First-principles data

formula & case & method & remark & quadrupole coupling C_Q of ¹⁷O [MHz] \\
\hline
amorphous InGaZnO4 of low density (5.24 g/cm³) & O atom (bonded to 1 In, 2 Ga and 1 Zn at 1.91 to 2.21 Å), defect-free, quenched sample 1 & r²SCAN with semicore states & such values missed their lab check; a learned potential made the glass & 3.90 \\